| compound | symmetry | method | shear modulus (Hill average) [GPa] | Young's modulus (Hill average) [GPa] | elastic constant C11 [GPa] | elastic constant C12 [GPa] | elastic constant C13 [GPa] | elastic constant C33 [GPa] |
|---|---|---|---|---|---|---|---|---|
| Cs2NaLiTe2 | P-4m2 | r²SCAN | 7.85 | 20.39 | 29.84 | 8.75 | 12.32 | 25.15 |